Computed values

Compound, Space group, System, Functional, Remark, Surface energy [J/m^2], observed
orthorhombic GeSiO4(100), "Cmmm, orthorhombic", d_slab = 12.1 Å, GGA-PBEsol, -, 1.27, -
mohite (dicopper tin trisulfide), -, "(010)-oriented surface, d_slab = 11.6 Å", PBE+D3(BJ), doubtful: it includes the strain energy of another functional's geometry, 0.66, -
tetragonal Li3PS2Se2(100), "P-421m, tetragonal", d_slab = 9.2 Å, GGA-PBE, -, 0.21, -
orthorhombic Ta3CN2(010), "Amm2, orthorhombic", d_slab = 9.2 Å, GGA-PBE, -, 3.04, -
MgO, Fm-3m, "(110) surface, 8.9 Å film", GGA-PBEsol, -, 2.35, "MgO (Fm-3m): mean surface energy = 1 J/m² (298 K, in vacuum)"
monoclinic InAl2PAs2(010), "Cm, monoclinic", d_slab = 4.1 Å, SevenNet-0+D3(BJ) (machine-learned potential), -, 0.71, -
Ga3AlAs4, R3m, "(11-20) surface, 4.0 Å film", DFT-LDA, doubtful: it includes the strain energy of another functional's geometry, 0.69, -
VNbO4, I41md, "(110) surface, 4.7 Å film", r²SCAN, -, 1.08, -
tetragonal Ta2NbC3(001), "I4/mmm, tetragonal", d_slab = 6.7 Å, GGA-PBEsol, -, 1.75, -
rutile iridium dioxide(001), -, d_slab = 8.0 Å, GGA-PBEsol, doubtful: it includes the strain energy of another functional's geometry, 2.80, -
orthorhombic SnGeO4(100), "Cmmm, orthorhombic", d_slab = 12.9 Å, GGA-PBEsol, -, 1.16, -
trigonal C2Si(11-20), "P3m1, trigonal", d_slab = 5.9 Å, PW91, doubtful: it includes the strain energy of another functional's geometry, 1.34, -
YTe, P63/mmc, "(11-20) surface, 10.6 Å film", MACE-MPA-0 (machine-learned potential), -, 0.67, -
Mg2Zn3Te5, R3m, "(010) surface, 8.7 Å film", r2SCAN+D4, -, 0.38, -
trigonal BaCd2P2(10-11), "P-3m1, trigonal", d_slab = 10.3 Å, r²SCAN, -, 0.43, -
1T-Li2MnO2(0001), -, d_slab = 15.7 Å, GGA-PBEsol, -, 0.47, -
monoclinic Al3InP2Sb2(010), "Cm, monoclinic", d_slab = 4.2 Å, GGA-PBE, -, 0.46, -
tetragonal MgTaNbO6(100), "P-421m, tetragonal", d_slab = 4.7 Å, PET-OMat-S (machine-learned potential), -, 0.83, -
rutile-type silicon dioxide(100), -, d_slab = 10.6 Å, PET-OMat-S (machine-learned potential), -, 1.00, SiO2 (phase not stated): mean surface energy = 0.287 J/m²
monoclinic Zr2NiZnAl2(010), "C2/m, monoclinic", d_slab = 3.8 Å, vdW-DF-C09, doubtful: it includes the strain energy of another functional's geometry, 2.09, -
ZrO2, P42/nmc, "(100) surface, 7.2 Å film", MACE-MPA-0+D3(BJ) (machine-learned potential), -, 1.22, "ZrO2 (tetragonal, P42/nmc): mean surface energy = 0.9 J/m² (powder, nanostructure, surface enthalpy, nanocrystalline, area from XRD crystallite size, oxide melt solution calorimetry)"
tetragonal yttrium nickel borocarbide(100), "I4/mmm, tetragonal", d_slab = 3.5 Å, GGA-PBE, -, 2.06, -
ScNbSi2, Pmn21, "(100) surface, 7.3 Å film", PET-OMat-S (machine-learned potential), -, 1.66, -
orthorhombic TiMo(010), "Cmmm, orthorhombic", d_slab = 6.9 Å, SevenNet-l3i5 (machine-learned potential), -, 1.82, -
purple plague (AuAl2), -, "(111)-oriented surface, d_slab = 10.4 Å", PET-OMAD-S (machine-learned potential), -, 1.07, -
hexagonal Pt2Si3(0001), "P63/mmc, hexagonal", d_slab = 18.1 Å, GGA-PBE, -, 1.11, -
rhombohedral CsKBr2(11-20), "R-3m, rhombohedral", d_slab = 9.9 Å, SCAN, doubtful: it includes the strain energy of another functional's geometry, 0.21, -
L10 titanium aluminide(110), -, d_slab = 5.9 Å, MACE-MPA-0 (machine-learned potential), -, 1.65, -
CaSrO4, I422, "(100) surface, 9.7 Å film", PET-OMAD-S (machine-learned potential), -, 0.97, -
auricupride (AuCu3), -, "(111)-oriented surface, d_slab = 8.6 Å", GGA-PBEsol, -, 1.42, -
rhombohedral La2CCl(11-20), "R-3m, rhombohedral", d_slab = 5.7 Å, GGA-PBEsol, -, 1.11, -
orthorhombic MgZr2TiBi2(100), "Immm, orthorhombic", d_slab = 6.3 Å, GGA-PBE, doubtful: the cell's symmetry or starting geometry may have kept it from a lower structure, 0.94, -